DFT results

According to r2SCAN+U, quadruple perovskite Fe4Cu3EuO12 has a modulus of rigidity (G) of 98.0 GPa, an elastic modulus (E) of 254 GPa, a Poisson ratio (ν) of 0.30, a ρ of 6.25 g/cm3, a bulk modulus of 206 GPa and an elastic anisotropy (universal index) of 0.01.